DFT results

D1a Ni4W
functional: RPBE + Boltzmann transport
remark: the same calculation in r2SCAN missed its lab check
electron mean free path λ along a at 295 K, from the ρλ product and the phonon-limited resistivity: 4.19 nm
c-axis electron mean free path at 295 K, ρλ/ρ_ph: 4.37 nm
λ_e along a (current-weighted, T = 295 K): 4.79 nm
c-axis electron mean free path at 295 K (current-weighted average): 4.88 nm

CaNiIn4 in Cmcm
functional: RPBE + Boltzmann transport
remark: the same calculation in r2SCAN missed its lab check
electron mean free path λ along a at 295 K, from the ρλ product and the phonon-limited resistivity: 10.6 nm
λ_b at 295 K, electron mean free path from (ρλ)_b/ρ_ph,b: 8.96 nm
c-axis electron mean free path at 295 K, ρλ/ρ_ph: 9.28 nm
λ_e along a (current-weighted, T = 295 K): 11.2 nm
current-weighted electron MFP along b at 295 K: 9.60 nm
c-axis electron mean free path at 295 K (current-weighted average): 10.2 nm